DFT results

- tetragonal HgZnTe2 (I-42d): r²SCAN and r²SCAN+rVV10 highest polar longitudinal optical phonon frequency 196 cm⁻¹
- orthorhombic Ni(O2)2F2 (Pca21): r²SCAN+rVV10 and HSE06 highest polar longitudinal optical phonon frequency 1532 cm⁻¹
- BaRuO3 (P3m1): r²SCAN and PBEsol+U highest polar longitudinal optical phonon frequency 669 cm⁻¹
- triclinic K2In2B2P4O16(OH)2 (P-1): r²SCAN highest polar longitudinal optical phonon frequency 3729 cm⁻¹
- tetragonal Ca2ZrF8 (I-42m): r²SCAN (remark: has imaginary modes) highest polar longitudinal optical phonon frequency 627 cm⁻¹
- Na4NpO5 (I4/m): r²SCAN and HSE06 highest polar longitudinal optical phonon frequency 692 cm⁻¹
- rhombohedral Gd6IrO12 (R-3): r²SCAN and PBEsol+U highest polar longitudinal optical phonon frequency 628 cm⁻¹
- BaLa2ZnS5 (I4/mcm): r²SCAN highest polar longitudinal optical phonon frequency 388 cm⁻¹
- rhombohedral MgGa2TiO6 (R3): r²SCAN highest polar longitudinal optical phonon frequency 763 cm⁻¹
- orthorhombic MnAlF5 (Cmcm): r²SCAN+U and HSE06 highest polar longitudinal optical phonon frequency 759 cm⁻¹
- monoclinic PtGeF6 (C2/m): r²SCAN and r²SCAN+rVV10 highest polar longitudinal optical phonon frequency 783 cm⁻¹
- rhombohedral lanthanum magnesium titanate (La2MgTiO6) (R-3): r²SCAN (remark: has imaginary modes) highest polar longitudinal optical phonon frequency 697 cm⁻¹
- 2H delafossite silver indium oxide: r²SCAN highest polar longitudinal optical phonon frequency 640 cm⁻¹
- Na2PdP2O7 (C2/c): r²SCAN highest polar longitudinal optical phonon frequency 1230 cm⁻¹
- rhombohedral RbNdTe2 (R-3m): r²SCAN and r²SCAN+rVV10 highest polar longitudinal optical phonon frequency 161 cm⁻¹
- monoclinic yttrium chloride (YCl3) (C2/m): r²SCAN and r²SCAN+rVV10 highest polar longitudinal optical phonon frequency 311 cm⁻¹
- cubic Ca3Cr2Si3O12 (Ia-3d): r²SCAN+U and HSE06 highest polar longitudinal optical phonon frequency 991 cm⁻¹
- monoclinic potassium hexachloromolybdate(III) (K3MoCl6) (P21/c): r²SCAN+U+rVV10 and HSE06 highest polar longitudinal optical phonon frequency 332 cm⁻¹
- anti-Ruddlesden–Popper Ca4Bi2O: r²SCAN and r²SCAN+rVV10 highest polar longitudinal optical phonon frequency 374 cm⁻¹
- tetragonal BiNiRhO6 (P42nm): r²SCAN+U and PBEsol+U highest polar longitudinal optical phonon frequency 694 cm⁻¹
- marinite lithium manganese sulfate: r²SCAN+U and HSE06 highest polar longitudinal optical phonon frequency 1234 cm⁻¹
- Ca2GaMoO6 (P21/c): r²SCAN+U and HSE06 highest polar longitudinal optical phonon frequency 781 cm⁻¹
- monoclinic gallium telluride (C2/m): r²SCAN and r²SCAN+rVV10 highest polar longitudinal optical phonon frequency 277 cm⁻¹
- ScGa(BO3)2 (R-3): r²SCAN highest polar longitudinal optical phonon frequency 1399 cm⁻¹